Simulation summary

At the HSE06 hybrid DFT level, CoF2I2 (Cmmm, #65) shows a calculated VBM–CBM gap of 0.1 eV.